Calculated properties

Calculations on fluorine loss from adsorbed SiF3CH3 (SiF3CH3* → SiF2CH3* + F*) on the Mo/Si-terminated (110) slab of tetragonal MoSi2 with rev-vdW-DF2 (remark: not checked against measurements) yield an energy of reaction with all species adsorbed separately of -0.06 eV. With HSE06 on r2SCAN geometries, we obtain for an In atom (bonded to 5 O; 3.22 Å from the defect) at an O vacancy with one H 3.6 Å away (charge -1; as H on metal; the missing O was bonded to 2 In and 1 Zn; the metals nearest to the vacant site are In at 1.6 Å, In at 2.1 Å, In at 2.2 Å, Zn at 2.6 Å and Zn at 3.1 Å) in amorphous In-Ga-Zn-O (In:Ga:Zn = 3:1:1) (remark: such values missed their lab check, which had only other elements; a learned potential made the glass; it may ionize in a larger cell; metals trap two of the electrons, and in HSE06 such forms are almost never as stable as charge +1) a ¹¹⁵In quadrupolar coupling constant C_Q of -336 MHz. Calculations on the fragmentation of adsorbed Al(CH3)Cl2 into AlCl2 and CH3 adspecies on Al-terminated Ni2Al3(10-11) with harmonic transition-state theory on r2SCAN+rVV10//rev-vdW-DF2 (remark: the same calculation in rev-vdW-DF2 missed its lab check on barriers) yield a 200 °C forward rate constant, log10(k/s⁻¹) of 5.1, a 300 °C forward rate constant, log10(k/s⁻¹) of 6.3, a 400 °C forward rate constant, log10(k/s⁻¹) of 7.2, a log₁₀(k_−1/s⁻¹), reverse step, per site with θ = 1 for each reacting adsorbate, T = 300 °C of 9.5 and a log10 of the reaction probability per gas-surface collision at 300 °C of 0.0. Calculations on an O atom (in C9H21O3Ti; bonded to C and Ti; one of 2 alike) of the adsorbed product of the step O-H* + Ti(OiPr)4 → O-Ti(OiPr)3* + iPrOH on hydroxylated wurtzite ZnO(0001), with 5.6 bridging OH per nm² (coverage 0.92 per nm²) with r2SCAN ΔSCF on r2SCAN+rVV10 geometries (remark: its lab check passed, but had no case like this; the slab has an unscreened polarization field; the product may have lower forms) yield a final-state term of ΔE_B(O 1s) relative to the substrate peak of 0.83 eV. With rev-vdW-DF2 with HSE06 band edges, we obtain for Se on the O site in C-type dysprosium oxide (Δμ_i = 0 for all elements, relative to the elemental phases) (remark: the guest's 4f shell is frozen; not checked against measurements) a defect formation enthalpy with the Fermi energy at midgap of 4.95 eV and a stable charge state q at midgap E_F of 0.00 e. With HSE, we obtain for W on Ga's site with added H near the interface of amorphous Al2O3 on β-Ga2O3(-201) (0.3 Å into the β-Ga2O3 from interface 1) (remark: one site in one model; this method missed its lab check) an isotropic hyperfine coupling constant A_iso of the 183W nucleus with the most spin density, charge state -1 of -110.9 MHz. With rev-vdW-DF2 on r2SCAN+rVV10 geometries, we obtain for one Se atom on a suspended h-BN monolayer with a N-centred tetravacancy (the N and its three nearest neighbours removed) (remark: r2SCAN+rVV10 missed the one such barrier measured; bonds of the sheet break open; the top is no saddle, but the path's highest minimum; partly strain, at r2SCAN+rVV10's lattice constant) an energy at the translocation transition state referenced to the gas-phase atom of -5.00 eV and an E_TS for crossing the sheet vs an adatom on the pristine sheet of -4.33 eV. Calculations on the complex formed by Cu in an interstitial position and N on the O site in alpha-alumina (defect charge +1, C1 point symmetry) with PBEsol at r2SCAN's lattice yield a N–Al separation averaged over 2 neighbours of the defect's nitrogen atom (80-site supercell, single-k-point sampling) of 1.905 angstrom.